DFT results

Sc₂WO₅ (space group C2/c, monoclinic) by r²SCAN+U -> ρ 6.08 g/cc, energy above the lowest-energy combination of other phases 74 meV per atom
aluminium selenide (space group P6₁, hexagonal) by HSEsol -> net spin moment 0.00 μB/atom
actinium phosphide (space group Fm3̄m, cubic) by a fit to the RPA's screening (on r²SCAN's bands) -> range-separation parameter μ 1.27 Å⁻¹
RbNiIO₆ (space group P312, trigonal) by r²SCAN+rVV10 -> formation energy from the elements -0.91 eV per atom
filled skutterudite BaOs₄Sb₁₂ by r²SCAN+rVV10 -> formation energy from the elements -0.24 eV per atom
titanium(III) oxybromide (space group Pmmn, orthorhombic) by r²SCAN+rVV10 -> ρ 4.28 g/cc, cohesive energy 5.50 eV per atom [measured: density 4.22 g/cm³ (293 K, pycnometry)]
PtPb4 (space group P4/nbm) by the RPA on formation and cohesion (on PBEsol's orbitals) -> RPA formation energy -0.14 eV per atom
C15b-type YbCu₄In by DFT (PBE) -> ρ 9.45 g/cc, energy above the lowest-energy combination of other phases -23 meV per atom, cohesive energy 3.24 eV per atom, density of states at the Fermi level 0.66 per eV per atom
LaCo₂Ni₃ (space group Cmmm, orthorhombic) by DFT (r2SCAN) -> net spin moment 0.72 μB/atom
Y₇As₃ (space group P6₃mc, hexagonal) by DFT (r2SCAN) -> average volume per atom 26.7 Å³ per atom
Cs₃Sn₃Bi (space group P6₃, hexagonal) by r²SCAN+rVV10 -> net spin moment 0.00 μB/atom
PbAu₂Se₂ (space group I4₁/amd, tetragonal) by hybrid DFT (HSE06) -> calculated min. direct gap 1.36 eV